Calculated properties

DFT-PBE gives TiHfGe$_{2}$Si$_{2}$ (F222) a DOS within ~0.2 eV of E$_{F}$ of 0.346 states/eV per atom.
DFT-PBEsol gives SnSi4C5 (Cm) (+0.5% uniaxial strain along [010]) a V/N of 11.3 Å³ per atom.
SCAN gives Ti$_{3}$Hf$_{4}$N$_{7}$ (C2/m) (uniaxial [010] strain of +2%, laterally clamped) a DOS within ~0.4 eV of E$_{F}$ of 0.382 states/eV per atom.
DFT-r2SCAN gives SnCdCu$_{2}$O$_{4}$ (P$\bar{3}$m1) (uniaxial [1$\bar{1}$00] strain of -3%) a magnetic moment of 0.00 μ_B/atom.
DFT (LDA) predicts that rutile tungsten dioxide (P4$_{2}$/mnm) (remark: doubtful) has a DOS within ~0.2 eV of E$_{F}$ of 0.258 states/eV per atom.
PET-OMAD-S (machine-learned potential) predicts that BiAgAsI (Pmc2$_{1}$) (remark: doubtful: it relaxed to a cell whose proportions differ from the given one's by over 8%) has a Debye temperature derived from elastic moduli of 129.7 K.
PET-OMat-S (machine-learned potential) predicts that AlSc$_{6}$YN$_{8}$ (C2/m) (remark: without LO-TO splitting) has a highest phonon wavenumber at q = 0 (without LO–TO splitting) of 640 cm⁻¹.
PET-OMat-S (machine-learned potential) predicts that Al$_{3}$Ga$_{3}$N$_{5}$As (Cm) has a Debye temperature derived from elastic moduli of 600.2 K.
DFT-r2SCAN predicts that SnMgAg$_{2}$Y$_{2}$ (P3m1) has a DOS within ~0.2 eV of E$_{F}$ of 0.806 states/eV per atom.
DFT-PBEsol gives eta-Cu2In (P63/mmc) a V/N of 14.9 Å³ per atom.
optB88-vdW predicts that GeBi$_{3}$SbS$_{7}$ (P3m1) (remark: doubtful: it includes the strain energy of another functional's geometry) has a formation energy of -0.45 eV atom⁻¹.
rigid-ion Morse (force field) gives CoMgGeO$_{4}$ (Imma) a G$_{H}$ of 72.52 GPa and an isotropic Young's modulus in the Voigt–Reuss–Hill (VRH) scheme of 188.8 GPa.
DFT (LDA) predicts that TiSiGe (C2/m) ((001) in-plane biaxial strain of +2.4%) has a DOS within ~0.4 eV of E$_{F}$ of 0.355 states/eV per atom, a strain energy of 13.12 meV per atom and a mean biaxial stress (tension positive) of 5.686 GPa.
PBE+D3(BJ) predicts that Bi$_{2}$Al$_{2}$Te$_{3}$ (R$\bar{3}$m) has a DOS within ~0.2 eV of E$_{F}$ of 0.274 states/eV per atom.
PET-MAD-S 1.6 (machine-learned potential) predicts that Ge$_{5}$Si (P3m1) ((0001) in-plane biaxial strain of -2%) has a V/N of 21.7 Å³ per atom.
LAK gives Ga$_{4}$N$_{3}$Bi (P$\bar{4}$m2) a DOS within ~0.2 eV of E$_{F}$ of 0.239 states/eV per atom.